According to PET-OMat-S (machine-learned potential), CaHgCl2 in R-3m (+1.12% shear strain between [0001] and [11-20]) (remark: doubtful: it relaxed to a cell whose proportions differ from the given one's by over 8%) has a σ_shear of -0.003 GPa.